K2MnP2S6 (P21/c) / r2SCAN+rVV10 / maximum sphere-projected spin moment 4.38 Bohr magnetons / energy of the lowest competing magnetic order relative to the lowest altermagnetic order -7.3 meV per magnetic atom
Cs2MnP2Se6 (P2_1/c) / r2SCAN+rVV10 / maximum sphere-projected spin moment 4.42 Bohr magnetons / energy of the lowest competing magnetic order relative to the lowest altermagnetic order -6.2 meV per magnetic atom